Calculated properties

tungsten pentafluoride (space group C2/c); r²SCAN+U+rVV10; average atomic basin volume of tungsten from Bader analysis 9.5 Å^3; average atomic basin volume of fluorine from Bader analysis 13.9 Å^3
C18H17FO4 (space group P-1); r²SCAN+rVV10; average atomic basin volume of carbon from Bader analysis 9.4 Å^3; average atomic basin volume of hydrogen from Bader analysis 6.0 Å^3; average atomic basin volume of oxygen from Bader analysis 14.6 Å^3; average atomic basin volume of fluorine from Bader analysis 16.9 Å^3
Na3SbO3 (space group I-43m); DFT-r2SCAN; average atomic basin volume of sodium from Bader analysis 8.6 Å^3; average atomic basin volume of antimony from Bader analysis 25.0 Å^3; average atomic basin volume of oxygen from Bader analysis 18.3 Å^3
Cu2NiTi3P6O24 (space group P1); r²SCAN+U; average atomic basin volume of copper from Bader analysis 10.5 Å^3; average atomic basin volume of nickel from Bader analysis 8.5 Å^3; average atomic basin volume of titanium from Bader analysis 6.8 Å^3; average atomic basin volume of phosphorus from Bader analysis 2.8 Å^3; average atomic basin volume of oxygen from Bader analysis 15.0 Å^3